Computed values

DFT-r2SCAN predicts that CdZnO2 in Pna21 has an elastic constant C11 of 163 GPa, an elastic constant C12 of 118 GPa, an elastic constant C13 of 101 GPa, an elastic constant C22 of 169 GPa, an elastic constant C23 of 109 GPa and an elastic constant C33 of 160 GPa.

DFT-r2SCAN predicts that ScRu4Ga3 in Pmmm, orthorhombic has an elastic constant C44 of 78.7 GPa, an elastic constant C55 of 108 GPa and an elastic constant C66 of 100 GPa.

DFT-r2SCAN gives SrPt(SO4)2 in C2/m, monoclinic (remark: elastically unstable) an elastic constant C44 of 36.7 GPa, an elastic constant C55 of 15.7 GPa, an elastic constant C66 of -11.9 GPa, an elastic constant C15 of 3.4 GPa, an elastic constant C25 of -10.5 GPa and an elastic constant C35 of -12.3 GPa.

DFT-r2SCAN gives SrLaC4 in C2/m an elastic constant C46 of 17.6 GPa.

DFT-r2SCAN predicts that lanthanum pyrosilicate in C2/m, monoclinic (remark: elastically unstable) has an elastic constant C46 of 43.7 GPa.

DFT-r2SCAN predicts that Sc6CP2Se3 in C2/m has an elastic constant C46 of -5.2 GPa.

DFT-r2SCAN gives YTi2Si2 in I4/mmm an elastic constant C11 of 164 GPa, an elastic constant C12 of 83.7 GPa, an elastic constant C13 of 66.5 GPa, an elastic constant C33 of 257 GPa, an elastic constant C44 of 80.3 GPa and an elastic constant C66 of 79.9 GPa.

r²SCAN+rVV10 gives C13H9N5O2 in P-1, triclinic an elastic constant C44 of 2.9 GPa, an elastic constant C55 of 14.6 GPa, an elastic constant C66 of 2.7 GPa, an elastic constant C14 of -1.4 GPa, an elastic constant C15 of 0.6 GPa and an elastic constant C16 of -1.1 GPa.

DFT-r2SCAN gives SrLa3Al8 in P3m1, trigonal an elastic constant C11 of 128 GPa, an elastic constant C12 of 30.9 GPa, an elastic constant C13 of 42.8 GPa, an elastic constant C33 of 95.5 GPa, an elastic constant C44 of 39.8 GPa and an elastic constant C14 of 0.3 GPa.

r²SCAN+U predicts that Ba2MnB6O12 in R-3, rhombohedral has an elastic constant C11 of 174 GPa, an elastic constant C12 of 50.0 GPa, an elastic constant C13 of 33.9 GPa, an elastic constant C33 of 70.4 GPa, an elastic constant C44 of 13.5 GPa and an elastic constant C14 of -8.1 GPa.

DFT-r2SCAN predicts that GaAl4P5 in Imm2, orthorhombic has an elastic constant C11 of 170 GPa, an elastic constant C12 of 34.1 GPa, an elastic constant C13 of 65.9 GPa, an elastic constant C22 of 170 GPa, an elastic constant C23 of 66.1 GPa and an elastic constant C33 of 138 GPa.

DFT-r2SCAN gives Ba3Ag4Au2 in C2/m an elastic constant C44 of 17.8 GPa, an elastic constant C55 of 17.0 GPa, an elastic constant C66 of 18.0 GPa, an elastic constant C15 of -8.3 GPa, an elastic constant C25 of -9.9 GPa and an elastic constant C35 of -8.5 GPa.

DFT-r2SCAN gives YAgZnGa2 in I-4m2, tetragonal an elastic constant C11 of 143 GPa, an elastic constant C12 of 45.1 GPa, an elastic constant C13 of 72.8 GPa, an elastic constant C33 of 138 GPa, an elastic constant C44 of 47.7 GPa and an elastic constant C66 of 41.3 GPa.

DFT-r2SCAN gives SrSn2 in R-3m an elastic constant C11 of 72.3 GPa, an elastic constant C12 of 20.8 GPa, an elastic constant C13 of 19.2 GPa, an elastic constant C33 of 80.2 GPa, an elastic constant C44 of 29.0 GPa and an elastic constant C14 of 4.0 GPa.

DFT-r2SCAN predicts that Tl2ReF6 in P-3m1, trigonal has an elastic constant C11 of 51.7 GPa, an elastic constant C12 of 30.1 GPa, an elastic constant C13 of 25.7 GPa, an elastic constant C33 of 42.3 GPa, an elastic constant C44 of 12.8 GPa and an elastic constant C14 of -2.3 GPa.

DFT-r2SCAN gives Pd4PtBi2 in C2/m, monoclinic an elastic constant C46 of -9.1 GPa.

DFT-r2SCAN predicts that gadolinium disulfide in P21/c, monoclinic has an elastic constant C44 of 60.6 GPa, an elastic constant C55 of 38.3 GPa, an elastic constant C66 of 41.1 GPa, an elastic constant C15 of 0.4 GPa, an elastic constant C25 of 3.9 GPa and an elastic constant C35 of 8.2 GPa.

DFT-r2SCAN predicts that SrIr2In2 in I4/mmm, tetragonal has an elastic constant C11 of 152 GPa, an elastic constant C12 of 62.7 GPa, an elastic constant C13 of 94.1 GPa, an elastic constant C33 of 177 GPa, an elastic constant C44 of 37.0 GPa and an elastic constant C66 of 23.5 GPa.

DFT-r2SCAN gives Ti6RhZn5 in Immm, orthorhombic an elastic constant C44 of 75.2 GPa, an elastic constant C55 of 20.2 GPa and an elastic constant C66 of 95.4 GPa.

DFT-r2SCAN gives Y2RhIr4B4 in Fmmm, orthorhombic an elastic constant C11 of 465 GPa, an elastic constant C12 of 108 GPa, an elastic constant C13 of 123 GPa, an elastic constant C22 of 330 GPa, an elastic constant C23 of 153 GPa and an elastic constant C33 of 449 GPa.

r²SCAN+rVV10 gives MgInGaSe4 in I-4 an elastic constant C16 of 2.6 GPa.

DFT-r2SCAN gives Ag3Al5 in Cm, monoclinic an elastic constant C44 of 41.8 GPa, an elastic constant C55 of 50.7 GPa, an elastic constant C66 of 53.7 GPa, an elastic constant C15 of -6.1 GPa, an elastic constant C25 of -1.5 GPa and an elastic constant C35 of 12.6 GPa.

DFT-r2SCAN predicts that orthorhombic dibarium silicate has an elastic constant C44 of 22.1 GPa, an elastic constant C55 of 43.5 GPa and an elastic constant C66 of 45.4 GPa.

DFT-r2SCAN predicts that Cr2Fe5SiB2 in P4/mbm, tetragonal has an elastic constant C11 of 370 GPa, an elastic constant C12 of 125 GPa, an elastic constant C13 of 110 GPa, an elastic constant C33 of 271 GPa, an elastic constant C44 of 199 GPa and an elastic constant C66 of 146 GPa.